compound  system  functional  remark  passivation reaction energy referenced to F2 molecules, with the Fermi level at mid-gap of amorphous InGaZnO4 (negative = exothermic) [eV]  E_reaction (passivation by HF, −1/2 H2) at EF = E_midgap of a-InGaZnO4, negative for exothermic [eV]
W_Ga with added F near the a-Al2O3/a-InGaZnO4 interface  in the amorphous InGaZnO4, 2.4 Å away from interface 1  HISS  one site in one model; includes a wider rearrangement of the stack; not checked against measurements  -3.50  -0.46
V_O with added F near the a-SiO2/a-InGaZnO4 interface  in the amorphous InGaZnO4, 2.2 Å away from interface 2  hybrid DFT (HSE06)  one site in one model; the defect moves or rebonds away from this site; an unsure charge correction; a lower structure may be missing; not checked against measurements  -2.60  0.31